HSE12s run on RhCu5, (010) surface slab, ≈7 Å thick, Cu → Ni substitution at the outermost Cu sites finished: mean density of states in a window of roughly ±0.2 eV centred on EF = 0.244 states/eV per atom, near-EF spin polarization = -14.62 %, maximum local spin moment = 1.051 μB
HSEsol run on Zr2MoGe6 (C222), (001) surface, 20.6 Å film (remark: doubtful) finished: mean density of states in a window of roughly ±0.2 eV centred on EF = 0.322 states/eV per atom
HSE06 run on Nb2Ru (P-3m1, #164), (10-10) surface plane, film 15.6 angstroms in thickness finished: mean density of states in a window of roughly ±0.2 eV centred on EF = 0.472 states/eV per atom
LDA run on Ti3RuZn2 (P4/mmm, #123), (1 1 0) surface plane, film 10.9 angstroms in thickness finished: mean density of states in a window of roughly ±0.2 eV centred on EF = 0.890 states/eV per atom
PBEsol run on Ti2InN, (11-20) film, about 9 Å thick (on the ordered crystal's own axes) finished: mean density of states in a window of roughly ±0.2 eV centred on EF = 0.576 states/eV per atom
HSE06 run on Cu2Al3 (P-3m1, #164), (11-20) surface plane, film 8.2 angstroms in thickness (remark: doubtful) finished: mean density of states in a window of roughly ±0.2 eV centred on EF = 0.188 states/eV per atom
r2SCAN run on W3Mo2 (Fmmm, #69), (0 1 0) surface plane, film 6.7 angstroms in thickness finished: mean density of states in a window of roughly ±0.2 eV centred on EF = 0.843 states/eV per atom
MVS run on RuNiCuAl2 (I4mm, #107), (1 0 0) surface plane, film 8.9 angstroms in thickness finished: mean density of states in a window of roughly ±0.2 eV centred on EF = 0.491 states/eV per atom